DFT results

RPBE on r²SCAN geometries gives the recoil ejection of Cl from the surface of hydrogen-terminated silicon (111) surface (one H per topmost atom) after replacing 0.9 hydrogen atoms per square nanometer with chlorine (Cl knocked outward at 0° to the surface normal, no atom higher, 1 Cl-Si bond to the substrate, 1.15 nm² supercell at 0 K) (remark: the same calculation in r2SCAN missed its lab check on differences between elements' cohesive energies) a ΔE for removal of neutral Cl to infinity (all atoms frozen) of 3.91 eV.